Simulation summary

*RuOF → *RuO + *F on Ru(0001) predosed with oxygen to 7.9 atoms nm⁻², slab cell with a surface area of 1.02 nm² | RPBE//rev-vdW-DF2 (remark: the barrier may be too high, as the path starts above the reactants' lowest state) | intrinsic activation energy of the surface step, from the adsorbed reactant 1.17 eV | activation energy of the reverse reaction from the separately adsorbed products 0.32 eV | transition-state energy relative to that on the clean surface, both referenced to the gas phase 1.44 eV
HCHO* → CH2* + O* on Rh(211) | RPBE//rev-vdW-DF2 | intrinsic activation energy of the surface step, from the adsorbed reactant 1.25 eV | TS energy vs. gas-phase reactant 0.41 eV
reaction CHCHC* → C2H2* + C* on Ni/Si-terminated NiSi(010) (axes b < a < c) | RPBE//rev-vdW-DF2 (remark: the barrier may be too low, as DFT didn't follow the whole path) | intrinsic activation energy of the surface step, from the adsorbed reactant 1.32 eV
dissociation of adsorbed H2 into 2 H adatoms on Mo(110) with CO preadsorbed at 12.5 nm⁻², slab cell with a surface area of 1.12 nm² | rev-vdW-DF2 (remark: this method missed its lab check on clean surfaces' barriers) | intrinsic activation energy of the surface step, from the adsorbed reactant 0.79 eV | activation energy of the reverse reaction from the separately adsorbed products 1.06 eV | TS energy vs. gas-phase reactant 0.74 eV
cyclo[CH(SiI)CHCHCHCH](ads) → cyclo[CH(Si)CHCHCHCH](ads) + I(ads) over Si-terminated Mo3Si (110) | rev-vdW-DF2 (remark: this method missed its lab check) | intrinsic activation energy of the surface step, from the adsorbed reactant 0.33 eV
reaction MeCpH* → (MeCp)* + H* on Ir(111), MeCpH: 1-methylcyclopentadiene | RPBE//rev-vdW-DF2 | intrinsic activation energy of the surface step, from the adsorbed reactant 0.66 eV | TS energy vs. gas-phase reactant -0.13 eV
dissociation of CNH2* into NH2* and C* on Ni-terminated δ-Ni2Si(100) (lattice parameters b < a < c) | optB88-vdW//rev-vdW-DF2 (remark: the same calculation in rev-vdW-DF2 missed its lab check; the surface itself rearranges) | intrinsic activation energy of the surface step, from the adsorbed reactant 1.17 eV
CHC* → C2* + H* on Al/Sc-terminated Al3Sc(111) | RPBE//rev-vdW-DF2 (remark: the surface itself rearranges) | intrinsic activation energy of the surface step, from the adsorbed reactant 0.99 eV
splitting of chemisorbed CH3N(CH3)CH2CH2NCH3 into adsorbed CH3N(CH3)CH2CHNCH3 and a hydrogen adatom on Si-terminated CoSi2(111) | optB88-vdW//rev-vdW-DF2 (remark: the same calculation in rev-vdW-DF2 missed its lab check) | intrinsic activation energy of the surface step, from the adsorbed reactant 1.09 eV
surface decomposition of C2H6* to C2H5* + H* on the Al termination of θ-CuAl2(001) | RPBE//rev-vdW-DF2 | intrinsic activation energy of the surface step, from the adsorbed reactant 1.58 eV | TS energy vs. gas-phase reactant 1.67 eV
the reaction C2H2* → CHC* + H* on Al-terminated Al3Ti(110) | rev-vdW-DF2 (remark: this method missed its lab check) | intrinsic activation energy of the surface step, from the adsorbed reactant 1.04 eV | TS energy vs. gas-phase reactant -1.24 eV
the reaction Pt(MeCp)* → Pt* + (MeCp)* on Si-terminated PtSi(011) (axes b < a < c) | rev-vdW-DF2 (remark: this method missed its lab check; the saddle is mainly another motion than the bond's breaking) | intrinsic activation energy of the surface step, from the adsorbed reactant 0.61 eV